Calculated properties

EuGeF6 (R-3m, no. 166) | r²SCAN+rVV10 | density ρ 5.75 g cm⁻³ | energy above the convex hull of competing phases -9 meV per atom | cohesion energy 4.80 eV per atom
cesium niobium iodide CsNbI3 (P6_3/mmc, no. 194) | r²SCAN+rVV10 | density ρ 5.24 g cm⁻³ | energy above the convex hull of competing phases 56 meV per atom | cohesion energy 3.42 eV per atom
titanium nitride Ti4N5 (Cmcm, no. 63) | r²SCAN | V/N 9.8 A^3/atom
Mn(SeO3)2 (Pa-3) | r²SCAN | maximum local magnetic moment 2.47 μ_B | volume magnetization μ0M 0.00 T | energy by which FM order is favored over the best competing order -10 meV per magnetic atom
palladium platinum selenide PdPtSe2 (Pmna, no. 53) | HSE06 | calculated lowest direct bandgap 0.84 eV
ScSbSe3 (Pnma, no. 62) | r²SCAN+rVV10 | V/N 26.2 A^3/atom
Sr2LuNbO6 (I4/m) | r²SCAN | ΔHf -3.39 eV per atom
Ba3W2O9 (R-3c) | r²SCAN | net magnetization 0.00 Bohr magnetons per atom
Cr2Te3 (P-31c) | PBE | density ρ 6.39 g cm⁻³ | energy above the convex hull of competing phases 1 meV per atom | cohesion energy 3.30 eV per atom | DOS at the Fermi level 0.28 per eV per atom; vs measured: density 7 g/cm³
sodium calcium nitride NaCa2N6 (Immm, no. 71) | r²SCAN | maximum local magnetic moment 0.20 μ_B | volume magnetization μ0M 0.00 T | abs(P(EF)) 0.0 % | energy by which FM order is favored over the best competing order -24 meV per magnetic atom
LaNiGa intermetallic (P-62m, no. 189) | r²SCAN | net magnetization 0.00 Bohr magnetons per atom
potassium cobalt arsenide K2CoAs2 (Amm2, no. 38) | r²SCAN | V/N 26.6 A^3/atom
PtO2 (Pa-3) | r²SCAN | V/N 9.9 A^3/atom
lead copper fluoride PbCuF4 (R-3, no. 148) | PBE | net magnetization 0.17 Bohr magnetons per atom
K2Ni(CO3)2 (R-3m, no. 166) | r²SCAN | V/N 11.8 A^3/atom
magnesium hydroxide (Fdd2, no. 43), compare: structure | LDA against the same structure | E − E_ref (LDA, ref: lower-energy structure in the trial report) 15 meV per atom